Simulation summary

Formula  System  Theory  Remark  Result
t-HfO<sub>2</sub>  N<sub>O</sub> center  r²SCAN  -  minimum N–O interatomic distance in charge state +5 1.26 Å; distance of the N atom from the lattice site, charge +5 1.30 Å; minimum N–O interatomic distance in charge state +4 1.35 Å; distance of the N atom from the lattice site, charge +4 0.32 Å; minimum N–O interatomic distance in charge state +3 1.42 Å; distance of the N atom from the lattice site, charge +3 1.49 Å
the gas-phase dissociative ionization e⁻ + SnH2(OH)2 → SnH(OH)2⁺ + H + 2 e⁻  -  ωB97M-V//ωB97X-D3(BJ)  not checked against measurements  minimum energy thermochemically required for the reaction at 0 K 10.73 eV
La-doped layered hexagonal AlN (16.7% of cation sites, layers held flat)  epitaxial constraint: wurtzite-phase (0001), biaxial strain +1%, single quasirandom configuration, Al<sub>40</sub>La<sub>8</sub>N<sub>48</sub>  r²SCAN+rVV10  not checked against measurements  relative energy (wurtzite film = 0) 404.0 meV per formula unit
Zn/Si co-substituted wurtzite AlN with cation-site fractions of 25% Zn and 25% Si  0 GPa, Al<sub>24</sub>Zn<sub>12</sub>Si<sub>12</sub>N<sub>48</sub> quasirandom supercell, single configuration  HSE06  the same calculation in r2SCAN+rVV10 missed its lab check  high-frequency dielectric constant perpendicular to the c axis 4.46; ε<sub>∞</sub> parallel to c 4.61